Simulation summary

When Zn4V2O9 [P21] is calculated with r2SCAN, the energy above the hull (EAH) is 8 meV per atom, the cohesive energy (E_coh) is 4.79 eV atom⁻¹ and the volumetric mass density is 4.67 g/cc.

We ran r²SCAN+rVV10 on Pd5Te8Se2 [Cm, No. 8] and found that its calculated monolayer bandgap Eg is 0.21 eV, its calculated lowest single-layer direct bandgap is 0.30 eV and its calculated Eg (monolayer, with SOC) is 0.00 eV.

When the (10-10) surface of LaPtIn [P-62m] (ending in La over Pt) is calculated with r2SCAN, the work function Φ is 2.89 eV.

We ran HSE06 on a (010)-oriented surface of pseudowollastonite (CaSiO3) [C2/c, No. 15] (terminated by 2 O over 2 Si, 4 O, 4 Ca, 4 O, 2 Si, 2 O and Ca4Si2O10, from the bulk band edges) and found that its valence band maximum below the vacuum level is 7.37 eV.

When nitrogen diffusing interstitially in MoS2 (bulk 2H, neutral, unpaired electrons: 1) is calculated with HSE06 (remark: this method missed its lab check), the migration barrier in the (0 0 1) plane is 2.31 eV.

We ran HSE06 on the point defect Mo_i in C-type Dy2O3 (remark: further charges may be stable) and found that its ZPL for capture of a valence-band hole (initial charge state +2) is 2.86 eV, its reorganization energy for hole capture by the q = +2 defect is 0.96 eV, its average vibrational quantum for hole capture by a center of charge +2 is 56 meV, its lower limit on the Huang–Rhys factor for hole capture by a center of charge +2 is 17.2, its classical barrier for nonradiative hole capture in charge state +2 is 0.94 eV and its luminescence band maximum for radiative capture of a hole by the defect with charge +2 is 1.90 eV.

When the point defect V_Se in AgCdInSe3 [Cm, No. 8] (position 2a, x/a = 0.5, y/b = 0, z/c = 0.25) is calculated with HSE06 (remark: further charges may be stable), the (+2/0) level relative to the valence band maximum is 0.28 eV and the (+2/0) level's depth below the conduction band minimum is 0.46 eV.

When a configurationally random alloy of SrCuTe0.5S0.5F [P4/nmm, No. 129] is calculated with r2SCAN (remark: The cell didn't keep the structure that is given, since its atoms moved up to 1.4 Å from their sites, so its values are those of a distorted form), the formation energy is -2.20 eV atom⁻¹.

We ran r2SCAN on a (110)-oriented surface of Ge3O4 [P4_2/mbc, No. 135] (terminated by Ge over O) and found that its direction-averaged surface stress (tensile positive) is -0.8 N/m.

We ran r²SCAN with HSE06 band edges on the point defect Lu_Ga in Lu3Ga5O12 [Ia-3d, No. 230] (16a position (0, 0, 0), optimal growth conditions for forming this defect) (remark: further charges may be stable) and found that its midgap formation energy is 0.69 eV.

We ran HSE06 on the (001) surface of Ca3WO6 [P21/c] (ending in O over O and CaW, from the bulk band edges) and found that its E_vac − E_CBM is 2.32 eV.

We ran r2SCAN on a (101)-oriented surface of BaMg2Si2 [I4/mmm, No. 139] (terminated by Ba over Mg and, on the other side, terminated by Mg over Si) and found that its mean specific surface energy is 0.98 J/m2 and its directionally averaged mean tensile surface stress f is 0.9 N/m.

When the (010) surface of C2H2AgClN2S2 [P212121] (ending in H (out of NH) over Cl, S, AgC, N (out of NH) and C) is calculated with r²SCAN+rVV10, the out-of-plane displacement of outer hydrogen atoms (positive away from the slab centre) is 0.01 Å.

When a (311)-oriented surface of cubic spinel ZnAl2S4 (terminated by half a layer of Al over 3 S) is calculated with r2SCAN, the calculated surface band gap is 1.92 eV.

When a (100)-oriented surface of La3Pd4Si4 [Immm, No. 71] (terminated by La3Pd4Si4 over La3Pd4Si4) is calculated with r2SCAN, the work function Φ is 3.71 eV.

We ran HSE06 on a learned potential's paths on aluminum vacancy (V_Al) diffusion in In7AlAs8 [F-43m, No. 216] (ion charge: 3, path: the easiest) and found that its diffusion barrier along a path using only the mobile ion's own lattice sites is 4.18 eV.